Computed values

r2SCAN run on cubic ZnPdIrMg (space group #216) finished: bare conduction-electron plasma energy E_p = 6.19 eV, ħω of the lowest plasmon = 15.55 eV, plasmonic quality factor −ε_1/ε_2 at 633 nm = 0.38, solar absorptivity of the opaque material = 35 %, visible light transmittance of a 10 nm film = 27 %, mean imaginary part of the interband dielectric function from 800 to 2500 nm = 28
r2SCAN run on tetragonal InAu2Mg2 (space group #127) finished: reflectivity for light of wavelength 450 nm = 82 %, reflectivity for light of wavelength 550 nm = 81 %, reflectivity for light of wavelength 633 nm = 83 %, reflectivity for light of wavelength 650 nm = 84 %
r2SCAN run on Mg5Zn4 (space group C2/m) finished: Zn 3d projected DOS at the Fermi level (states/eV per Zn atom) = 0.005
r2SCAN run on tetragonal Zn2Pd5MgY2 (space group #127) finished: interband part of Im ε(ω) at a photon energy of 3 eV = 8.4, interband part of Im ε(ω) at a photon energy of 5 eV = 6.8
r2SCAN+rVV10 run on monoclinic HgCaI4 (space group #10) finished: electron effective mass m* = 0.64 m₀
HSE06 run on hexagonal FeNaCs2F6 (space group #166) finished: calculated lowest direct bandgap = 5.21 eV
r2SCAN run on monoclinic Na2SeO3 (space group #14) finished: CB effective mass m_e* at 8° from the a* direction = 0.85 m₀, conduction-band effective mass at 8° from the c axis = 2.4 m₀, effective electron mass in the b direction = 2.9 m₀
r2SCAN+rVV10 shifted to the HSE06 gap run on monoclinic Cs5H2F3 (space group #12) finished: long-wavelength refractive index = 1.60, ε_inf = 2.56, 589 nm refractive index = 1.63, zero-frequency electronic birefringence Δn(0) = 0.007, birefringence at a wavelength of 589 nm = 0.009, Abbe's number = 30
r2SCAN run on tetragonal Sn4Ag3RhSr2 (space group #115) finished: crystal density = 7.23 g/cm³
r2SCAN run on hexagonal Sn3Rh9Y3P2 (space group #189) finished: shear modulus = 71.5 GPa, Young's modulus = 188 GPa, Poisson's ratio ν = 0.31, crystal density = 9.37 g/cm³, inverse volume compressibility = 168 GPa, elastic anisotropy (universal index) = 0.08
r2SCAN+rVV10 run on Ba6Te5Se (space group C2/m) finished: shear modulus = 19.3 GPa, Young's modulus = 48.6 GPa, Poisson's ratio ν = 0.26, crystal density = 5.08 g/cm³, inverse volume compressibility = 33.5 GPa, elastic anisotropy (universal index) = 1.5
r2SCAN run on orthorhombic AlCuHf2 (space group #38) finished: width of the energy range where the principal components of Re ε differ in sign = 0.00 eV, mean imaginary part of the interband dielectric function from 800 to 2500 nm = 31
r2SCAN run on trigonal MnAcIO6 (space group #149) finished: electron mass m* in the basal (ab) plane = 0.66 m₀, electron m* (∥ c) = 0.61 m₀
r2SCAN run on rhombohedral In2MgY4 (space group #166) finished: mean net atomic charge of Y from Bader analysis = 1.28 e, mean net atomic charge of Mg from Bader analysis = 0.51 e, mean net atomic charge of In from Bader analysis = -2.82 e
r2SCAN run on orthorhombic In9Zn4La11 (space group #65) finished: mean net atomic charge of La from Bader analysis = 1.18 e, mean net atomic charge of Zn from Bader analysis = -0.91 e, mean net atomic charge of In from Bader analysis = -1.03 e
r2SCAN+rVV10 run on monoclinic Cu2KIBrCl (space group #11) finished: electron effective mass m* = 0.40 m₀